{"compound": "Eu2ZnGe2OS6", "space_group": "P-421m", "method": "HSE06+D3", "spin magnetic moment μ_S on the europium atom [μ_B]": 6.86}
{"compound": "EuKS4Si", "space_group": "P2_1", "method": "BEEF-vdW", "spin magnetic moment μ_S on the europium atom [μ_B]": 6.48}
{"compound": "BiEuO9W2", "space_group": "Pnma", "method": "revPBE", "spin magnetic moment μ_S on the europium atom [μ_B]": 6.03}
{"compound": "EuGe3Ir", "space_group": "I4mm", "method": "HSE06+D3", "spin magnetic moment μ_S on the europium atom [μ_B]": 6.87}
{"compound": "europium oxysulfate", "space_group": "C2/c", "method": "DFT (r2SCAN)", "spin magnetic moment μ_S on the europium atom [μ_B]": 6.00, "spin magnetic moment μ_S on the oxygen atom [μ_B]": 0.17}
{"compound": "cubic europous fluoride", "method": "PBE+D3", "spin magnetic moment μ_S on the europium atom [μ_B]": 6.74}
{"compound": "EuGeK2Se5", "space_group": "P2_1/c", "method": "revPBE+D3", "spin magnetic moment μ_S on the europium atom [μ_B]": 6.74}
{"compound": "CdEuGeSe4", "space_group": "Ama2", "method": "PBE+D3", "spin magnetic moment μ_S on the europium atom [μ_B]": 6.76}
{"compound": "rock-salt europium monoselenide", "method": "r2SCAN+rVV10", "spin magnetic moment μ_S on the europium atom [μ_B]": 6.83, "measured": "ordered moment = 6.96 μB (NaCl type, for Eu, extrapolated to 0 K)"}
{"compound": "Cd2EuP2", "space_group": "P-3m1", "method": "DFT-PBEsol", "spin magnetic moment μ_S on the europium atom [μ_B]": 6.71}
{"compound": "EuPd2Si2", "space_group": "I4/mmm", "method": "RPBE", "spin magnetic moment μ_S on the europium atom [μ_B]": 6.66}